Simulation summary

third transition state in the aqueous cleavage of the Ta-O bond of TaO(OH)2-OTaO(OH)2 (a cluster model of Ta2O5) by HO2⁻ (keeping its O-O bond), 3 further explicit waters, etchant at 1 mol/L, a path on which the metal first binds the new group; at this point: Ta-O forms and 2 H transfers / ωB97M-V/SMD//B3LYP-D4 / Ta-O WBO (bond to leaving group) 0.41 / IAO charge on the central Ta atom 1.94 e / IAO charge on the leaving O -0.81 e / Wiberg index for the partially formed Ta-O bond 0.53